crystal; symmetry; method; bulk modulus [GPa]
Ca2 La1 O6 Ta1; #4; r2SCAN meta-GGA; 138
Ca1 Ge1 Te2; #123; r2SCAN+rVV10; 48
Eu3 Ga5; #63; r2SCAN meta-GGA; 51
As1 Ba2 Cl1; #166; r2SCAN+rVV10; 30